Formula; Symmetry; Case; Functional; Remark; Average DOS within approximately ±0.2 eV of the Fermi level [states/eV per atom]
Cu₄Ag; C2/m; -; GGA-PBEsol; -; 0.295
RhAuIn4; -; (101) film, about 7 Å thick ({111} on the underlying cubic axes); HISS+SOC; doubtful; 0.387